Computed values

| compound | symmetry | system | functional | remark | electron effective mass m* [mₑ] | experiment |
|---|---|---|---|---|---|---|
| HCl | Pnma | at 1.5 GPa | rev-vdW-DF2 | doubtful: the result may have an error that comes from the set-up or the analysis | 0.54 | - |
| Ga₄Al₃PAs₆ | R3m | - | DFT-r2SCAN | - | 0.09 | - |
| Rb2ZnS2 | Ibam | - | DFT-r2SCAN | - | 0.29 | - |
| corundum-type In2O3 | R-3c | +2.25% shear strain between [0001] and [1-100] | DFT-PBEsol | doubtful: the differences between the cells may be largely numerical noise or rounding | 0.15 | unstrained In2O3 (Ia-3): electron mass = 0.3 m_e (crystalline) |
| Al8PAs4Sb3 | R3m | on the lattice of Ga8PAs4Sb3 | DFT-PBEsol | - | 0.35 | - |
| Sc2Se3 | Fddd | -1.5% uniaxial strain along [001] | DFT (LDA) | doubtful | 0.40 | - |
| Ac₂HfN₂S₂ | I4/mmm | +3% uniaxial strain along [001], other dimensions held | MN15-L | - | 0.41 | - |
| C₁₂H₁₆NiO₂S₈ | P-1 | - | rVV10 | doubtful | 2.65 | - |